Simulation summary

HfO2(001) (monoclinic, clean surface), Si atom (bonded to 4 H, and to O and Hf of the surface) of intact adsorbed SiH4, coverage = 0.95/nm2 | r²SCAN on r²SCAN+rVV10 geometries (remark: the surface is metastable, as it has a lower form; at best metastable, as a reacted form is lower; a bond of the surface opens) | ground-state Bader charge of Si 2.78 e | Bader charge of Si with the core hole (hole charge included) 2.00 e | increase in the adsorbate's Bader electron population with the core hole (an overestimate of the charge transfer) 0.42
bare C54-TiSi2(001), surface Si atom (bonded to Si and 4 Ti, and to Mo of the adsorbate; level with the adsorbate-free surface's top heavy atom; one of 2 alike) beside reacted MoCl5 (split into Cl3Mo (on Si and Ti) and 2 × Cl (on Ti)), coverage 0.64 per nm² | r²SCAN on r²SCAN+rVV10 geometries (remark: the thin slab distorts; the surface is metastable, as it has a lower form; may be in another magnetic state; other products may be lower) | ground-state Bader charge of Si -0.53 e | Bader charge of Si with the core hole (hole charge included) -1.07 e | spread of the Si 2p3/2 initial-state shifts across like atoms (highest minus lowest) 0.07 eV
hexagonal boron nitride, silicon-for-boron substitution neighboring an oxygen-for-nitrogen substitution, at the measured lattice, charge 0, atom: Si with 2 N at 1.75 Å and 1 O at 1.91 Å, part of the defect | r2SCAN | ground-state Bader charge of Si 1.70 e
monoclinic ZrO2(-111) hydroxylated to 4.5 bridged OH groups/nm², Si atom (bonded to 3 H and Si, and to 2 O of the surface) of intact adsorbed Si2H6, coverage = 0.75/nm2 | r²SCAN on r²SCAN+rVV10 geometries (remark: a bond of the surface opens) | ground-state Bader charge of Si 2.66 e | Bader charge of Si with the core hole (hole charge included) 1.46 e | increase in the adsorbate's Bader electron population with the core hole (an overestimate of the charge transfer) 0.41
hydroxyl-covered α-Al2O3(0001) bearing 5.1 bridging and 5.1 terminal OH per nm², Si atom (in ClH2Si; bonded to 2 H and Cl, and to O of the surface) of reacted SiH2Cl2 (split into ClH3OSi (with OH from the slab, with no bond to the surface) and Cl (on Al)), coverage = 0.73/nm2 | r²SCAN on r²SCAN+rVV10 geometries (remark: other products may be lower) | ground-state Bader charge of Si 2.84 e | Bader charge of Si with the core hole (hole charge included) 2.28 e | increase in the adsorbate's Bader electron population with the core hole (an overestimate of the charge transfer) 0.26
dried a-SiO2 slab with a free OH coverage of 1.4 nm⁻² and strained Si exposed at the surface, Si atom (in C2H8NSi; bonded to 2 H and N, and to O of the surface) of reacted SiH3(NMe2) (split into C2H8NSi (on O) and H (on Si)), coverage = 0.69/nm2 | r²SCAN on r²SCAN+rVV10 geometries (remark: one small patch, and a learned potential made the glass; the surface is metastable, as it has a lower form; other products may be lower) | ground-state Bader charge of Si 2.90 e | Bader charge of Si with the core hole (hole charge included) 2.55 e | increase in the adsorbate's Bader electron population with the core hole (an overestimate of the charge transfer) 0.23
adsorbate-free β-Si3N4(0001), surface Si atom (bonded to H and 3 N; 0.2 Å below the adsorbate-free surface's top heavy atom; Si-N 1.64 to 1.79 Å; one of 2 alike) beside reacted trisilylamine (split into H6NSi3 (on N and Si) and 3 × H (on Si)), coverage = 0.67/nm2 | r²SCAN on r²SCAN+rVV10 geometries (remark: the surface is metastable, as it has a lower form; other products may be lower) | ground-state Bader charge of Si 2.97 e | Bader charge of Si with the core hole (hole charge included) 2.76 e | spread of the Si 2p3/2 initial-state shifts across like atoms (highest minus lowest) 0.26 eV
clean hexagonal La2O3(0001), Si atom (in C3H9Si; bonded to 3 C, and to O of the surface) of reacted SiHMe3 (split into C3H9Si (on O) and H (on La)), coverage = 0.83/nm2 | r²SCAN on r²SCAN+rVV10 geometries (remark: other products may be lower; a little less sure, as it converged slowly) | Bader charge of Si with the core hole (hole charge included) 2.20 e | increase in the adsorbate's Bader electron population with the core hole (an overestimate of the charge transfer) 0.27